Calculated properties

We ran DFT-r2SCAN on Ru_Ti in TiF3 (#221) (1 of 8 replaced) and found that its DOS within ~0.4 eV of E_F is 0.356 states/eV per atom, its spin polarization near the Fermi level is 98.68 %, its cell spin magnetic moment is 6 Bohr magnetons and its highest spin magnetic moment among all atomic sites is 0.816 Bohr magnetons.
When La3PdGa3Ge2 (#189) is calculated with r2SCAN+SOC (remark: doubtful: it includes the strain energy of another functional's geometry), the heat of formation is -0.8 eV per atom.
When Mg_Sc in rock-salt ScS (#225) (1 of 16 replaced) is calculated with r2SCAN+SOC, the substitution energy E_sub is 1.1 eV.
When neutral Cu_Pt (11-fold site) in Pt5CuP (#123) (28-atom supercell, referenced to the pure elements) is calculated with PET-OMAD-S (machine-learned potential), the formation energy E_f is 0.1 eV.
We ran OFR2 on the (11-20) surface of CuIrS2 (R-3m) (10.7 Å film) and found that its calculated E_g (direct) is 0.313 eV.
We ran DFT-r2SCAN on Mg2Hg5Te7 (Cm) and found that its lattice parameter along the a axis is 8.022 Å, its unit-cell edge length b is 4.630 Å and its c-axis lattice parameter is 26.53 Å.
When the (110) surface plane of TiTaWAl (#99) (11.5 Å thin film) is calculated with r2SCAN+SOC, the DOS within ~0.2 eV of E_F is 0.685 states/eV per atom.
We ran DFT-HSE06 on a (100) film of NiS2 (about 9 Å thick) and found that its DOS within ~0.2 eV of E_F is 0.558 states/eV per atom.
When Ni3Al2 (#43) is calculated with DFT-PBEsol, the DOS within ~0.2 eV of E_F is 0.563 states/eV per atom, the G_VRH is 73.96 GPa, the E_Hill is 195.1 GPa, the ν_H is 0.319, the speed of sound (longitudinal, polycrystalline) is 6.473 km s⁻¹ and the polycrystalline shear wave velocity is 3.339 km s⁻¹.
When a sheet of CoAsO4 (C2/m) (1 layer) is calculated with rVV10, the E_vac − E_CBM is 6.1 eV.
We ran GW (G₀W₀@r2SCAN) on Ga_Zn (site 2 of 2) in Cs2Zn3S4 (#72) (1 of 12 replaced) and found that its calculated largest spacing between adjacent energy levels near the Fermi level is 2.117 eV and its calculated energy gap between occupied and unoccupied states is 1.414 eV.
We ran DFT-PBEsol on Mg2GeO4 (#141) and found that its calculated largest spacing between adjacent energy levels near the Fermi level is 3.232 eV and its calculated energy gap between occupied and unoccupied states is 3.232 eV. When Mg2GeO4 (spinel, Fd-3m) is measured, the optical gap is 5.1 eV (film, spectroscopic ellipsometry).
When Pb3ZnSTe3 (Amm2) is calculated with DFT-r2SCAN, the calculated largest spacing between adjacent energy levels near the Fermi level is 1.006 eV and the calculated energy gap between occupied and unoccupied states is 1.006 eV.
We ran SevenNet-l3i5 (machine-learned potential) on MoCoP (Pnma) and found that its heat of formation is -0.7 eV per atom.
When the (101) surface plane of TiNb4Ge3 (#140) (11.2 Å thin film) is calculated with DFT-PBEsol, the specific surface energy is 2.1 J/m^2.
We ran rev-vdW-DF2 on Ti4TaNb3Te4 (#107) and found that its mean atomic volume is 21 A^3/atom.
We ran DFT-r2SCAN on Cu_Ni in beta-NiC2O4 (1 of 4 replaced) (remark: not the ground state; doubtful) and found that its calculated largest spacing between adjacent energy levels near the Fermi level is 0.870 eV and its calculated energy gap between occupied and unoccupied states is 0.870 eV.
We ran TASK on EuFe5 (#191) and found that its total magnetic moment per atom is 3.2 μB per atom.
When K3TiNb2O9 (#164) is calculated with r2SCAN-L, the DOS within ~0.4 eV of E_F is 0.390 states/eV per atom.
We ran vdW-DF3-opt2 on RuRh3 (#139) and found that its DOS within ~0.2 eV of E_F is 1.175 states/eV per atom.
When FeZnSnO4 (#74) is calculated with DFT-r2SCAN, the lattice parameter along the a axis is 5.967 Å, the unit-cell edge length b is 6.268 Å and the c-axis lattice parameter is 8.791 Å.
When Mg2Al3GaO8 (#166) is calculated with DFT-r2SCAN (remark: doubtful), the hole conductivity effective mass (directional harmonic mean) is 2.147 m0.
We ran DFT-r2SCAN on MnPt4Zn3 (Pmmm) and found that its heat of formation is -0.7 eV per atom.
We ran rSCAN on the (010) surface plane of MgPb2SSe2 (#44) (5.9 Å thin film) and found that its calculated E_g (direct) is 1.982 eV.
When Te_Se in Cu2HgGeS3Se (#8) (1 of 4 replaced) is calculated with B1WC, the calculated largest spacing between adjacent energy levels near the Fermi level is 0.950 eV and the calculated energy gap between occupied and unoccupied states is 0.950 eV.
We ran DFT-HSE06 on a neutral Sn vacancy (next to 2 S and 4 Se) in Sn2Ge3S2Se3 (Cm) (50-atom cell, from the pure elements) (remark: doubtful: it includes the strain energy of another functional's geometry) and found that its formation energy E_f is 0.0 eV.
We ran rev-vdW-DF2 on Sr2HfS4 (#55) and found that its hole conductivity effective mass (directional harmonic mean) is 0.619 m0.
We ran DFT-HSE06 on Rb_Cs in Cs2Li2HfSe4 (#21) (1 of 8 replaced) (remark: doubtful: it includes the strain energy of another functional's geometry) and found that its substitution energy E_sub is 0.2 eV.
We ran DFT-PBEsol on Ru2NiCu (#123) and found that its mean atomic volume is 12 A^3/atom.
We ran BEEF-vdW on Si_In in Pd2ZnIn (#123) (1 of 8 replaced) and found that its DOS within ~0.4 eV of E_F is 0.348 states/eV per atom.
We ran DFT-r2SCAN on the (100) surface plane of Nb8Mo (#139) (9.8 Å thin film) and found that its specific surface energy is 2.5 J/m^2.
We ran HSE12 on C substituting for B in YRh2NiB (P2/m) (1 in 6) and found that its DOS within ~0.4 eV of E_F is 0.197 states/eV per atom.